{"formula": "Br2NiO6", "sg": "No. 4", "xc": "r²SCAN+U", "heat of formation [eV/atom]": -0.2}
{"formula": "AlB2O6Ti", "sg": "No. 15", "xc": "r²SCAN+U", "shear modulus [GPa]": 164, "modulus of elasticity in tension [GPa]": 397}
{"formula": "HfMgO6Te(11-22)", "sg": "No. 149", "xc": "r2SCAN", "E_surf [J m⁻²]": 1.5}
{"formula": "AsIn5P4(120)", "sg": "No. 82", "xc": "r²SCAN+rVV10", "IP [eV]": 5.3}
{"formula": "Ga2Pd", "sg": "No. 225", "xc": "r2SCAN", "atomic volume [A^3/atom]": 17}
{"formula": "O6Sr2TaTi", "sg": "No. 87", "xc": "r²SCAN, for the best-conducting or the mean polarisation", "lowest plasmon excitation energy (polarization-averaged or polarized along the best-conducting direction) [eV]": 1.65}
{"formula": "B3N3Sb4Te3", "sg": "No. 143", "xc": "rev-vdW-DF2", "net magnetic moment μ [Bohr magnetons per atom]": 0.0}
{"formula": "B4LuW", "sg": "No. 55", "xc": "r²SCAN with the gap of HSE06, with independent particles", "Im(ñ) of the film at 248 nm": 2.00, "film n at 248 nm": 2.69}